La2NiPdN (P4/mmm, tetragonal) / r²SCAN / quadrupole coupling size (Ni) 20.1 MHz / highest NQR line (Ni) 10.0 MHz / field gradient Vzz (N) 1.79 ×10²¹ V/m² / field gradient's asymmetry (N) 0.00 / quadrupole coupling size (N) 0.885 MHz / highest NQR line (N) 0.663 MHz